We ran r²SCAN on an O atom (neighbours Zn at 1.95 Å (which has 4 O), Zn at 2.15 Å (4 O), In at 2.15 Å (5 O), In at 2.26 Å (5 O); 2.6 Å from the defect) at an O vacancy holding one H (charge +1; as H on metal; the missing O was bonded to 1 In and 3 Zn; nearest metals Zn at 2.0 Å, In at 2.1 Å, Zn at 2.4 Å, Zn at 2.5 Å and Zn at 3.4 Å) in amorphous multicomponent oxide with In, Ga and Zn cations in a mole ratio of 3:1:2 (remark: not checked against measurements; a learned potential made the glass; without the cell's charged background, about 0.2 eV higher per unit of positive charge; with the core hole its sign may differ) and found that its initial-state O 1s binding-energy shift (relative to its element's mean in the defect-free film) is 0.24 eV and its initial-state O 1s binding-energy shift (relative to the same atom without the defect) is 0.56 eV.
When gaseous InCl2(SMe) (name: dichloro(methanethiolato)indium) is calculated with binary-encounter-Bethe (BEB) theory on Hartree-Fock orbitals with an ωB97M-V threshold (remark: not checked against measurements), the total electron-impact ionization cross section at 10 eV is 0.0563 Å², the total electron-impact ionization cross section at 12 eV is 0.509 Å², the total electron-impact ionization cross section at 15 eV is 2.37 Å², the total electron-impact ionization cross section at 20 eV is 6.15 Å², the total electron-impact ionization cross section at 30 eV is 11.0 Å² and the total electron-impact ionization cross section at 50 eV is 15.1 Å².
When polar orthorhombic (Pca21) Hf0.5Zr0.5O2 ((001) film at +3% biaxial strain, one quasi-random Hf16Zr16O64 cell) is calculated with r2SCAN+rVV10, the volume per cation site is 34.97 Å³, the mean polar displacement of the anions from their fluorite sites is 0.246 Å and the mean in-plane stress (positive if tensile) is 11.6 GPa.
We ran ωB97M-V//ωB97X-D3(BJ) on the gas-phase dissociative electron attachment e⁻ + BH(NEtMe) → B(NEtMe) + H⁻ (remark: not checked against measurements) and found that its thermochemical threshold energy at 0 K is 2.09 eV.
When a single Ca atom on free-standing graphene with an N-doped divacancy (4 rim C atoms replaced by N) is calculated with RPBE on r2SCAN+rVV10 geometries (remark: not checked against measurements; leaving the opening costs more), the barrier to pass through the sheet from where it lands is 2.03 eV.
We ran PBEsol on Ge at the bcc Mo Σ5 (210)[001] symmetric tilt GB (one solute atom per 0.89 nm²) (remark: the same calculation in r2SCAN missed its lab check) and found that its segregation energy from a substitutional site in bulk Mo (negative if bound) (most stable site) is -0.99 eV.
When the gas-phase dissociative ionization e⁻ + CuCp(PF3) → Cu(PF3) + Cp⁺ + 2 e⁻ is calculated with ωB97M-V//ωB97X-D3(BJ) (remark: not checked against measurements), the thermochemical threshold energy at 0 K is 12.17 eV.
We ran transition-state theory on optB88-vdW//r2SCAN+rVV10 on the reaction MoOF4 → MoOF3* + F* at a full inhibitor layer of butanethiol (bound by BuSH → C4H9S* + ½ H2; 5.6 per nm²) on TiN(100) (clean surface) (1.78 nm² cell, gas at 10 Pa) (remark: not checked against measurements; from a constrained structure, not a true saddle; its electronic state is in doubt; other bonds change too; the adsorbed precursor is ionized, so this holds only at about one per cell; the inhibitors move aside, over an unknown barrier; the reference layer relaxed to a lower form; the top may be a constrained point on the way into the layer; with estimated vibrations) and found that its log10 of the net rate per site in s⁻¹, ignoring competing reactions (250 °C) is -7.1, its log10 of the net rate per site in s⁻¹, ignoring competing reactions (400 °C) is -5.6 and its log10 of the net rate per site in s⁻¹, ignoring competing reactions (550 °C) is -6.4.
When interstitial oxygen in amorphous gallium zinc oxide (Ga:Zn = 5:1) (at a site where it rests at charge 0 as a peroxide ion, with O bonded to Ga at 2.06 Å, Ga at 2.07 Å, and O bonded to Ga at 1.93 Å, Ga at 2.06 Å, Fermi level at the conduction band minimum, against ½O2) is calculated with r²SCAN (remark: a learned potential made the glass; not checked against measurements, and a related check on crystals missed; a single hole may be bound too weakly; one site in one model), the formation energy (charge -1) is -0.51 eV.
When Al2Y (space group Fd-3m) is calculated with RPBE (remark: not checked against measurements), the Fermi surface area summed over both spins is 17.7 Å⁻², the mean Fermi velocity is 4.55 ×10⁵ m/s and the density of states at the Fermi level is 0.658 states/(eV atom).
When one Ir atom on free-standing monolayer h-BN with a six-atom hole (one ring) (where it lands, in a periodic sheet of 66 atoms) is calculated with HSE06+rVV10 on r2SCAN+rVV10 geometries, the highest filled level relative to the vacuum (on the atom's side) is -5.47 eV and the lowest empty level relative to the vacuum (on the atom's side) is -2.90 eV.
When the reaction BuNH2 → C4H10N* + H* (by N-H scission; BuNH2 = butylamine) on a-HfO2 slab with 6.7 surface OH per nm² (1.19 nm² cell, gas at 10 Pa) is calculated with transition-state theory on optB88-vdW//r2SCAN+rVV10 (remark: r2SCAN+rVV10 missed its lab check on sticking probabilities; a lower path may exist; one patch of a glass that a learned potential made; the product can fall back, so it assumes a further step that takes 1 s; with estimated vibrations), the log10 of the net rate per site in s⁻¹, ignoring competing reactions (150 °C) is -12.1, the log10 of the net rate per site in s⁻¹, ignoring competing reactions (250 °C) is -10.4, the log10 of the net rate per site in s⁻¹, ignoring competing reactions (350 °C) is -10.9 and the log10 of the net rate per site in s⁻¹, ignoring competing reactions (450 °C) is -11.4.